crystal, symmetry, system, functional, remark, density of states within about 0.4 eV of the Fermi level [states/eV per atom]
Li₂MgPb, No. 225, "neutral missing Li atom, 32-atom cell", r2SCAN meta-GGA, doubtful, 0.216
Pt₂CuAl, No. 123, "substitutional Ag on the Cu site, 12.5% Ag", DFT (PBE), -, 0.224
Si₂CGe, No. 160, "neutral missing C atom (site 1 of 2), 32-atom cell", DFT-LDA, "doubtful: the average over energy may be far from the value at the Fermi level itself, and can even change the other way", 0.156
HfRe2, P63/mmc, -, DFT (PBEsol), -, 0.853